Simulation summary

* KRh₂SbAs (space group I4mm): DFT-r2SCAN interband ε2 (0.5 eV) 9.5, interband ε2 (0.75 eV) 9.8, interband ε2 (1 eV) 8.7, interband ε2 (1.25 eV) 10, interband ε2 (1.5 eV) 8.7, interband ε2 (2 eV) 12
* CaRuO₃ (space group R3̄c): DFT-r2SCAN interband ε2 (0.5 eV) 24, interband ε2 (0.75 eV) 5.6, interband ε2 (1 eV) 2.4, interband ε2 (1.25 eV) 1.1, interband ε2 (1.5 eV) 0.64, interband ε2 (2 eV) 1.8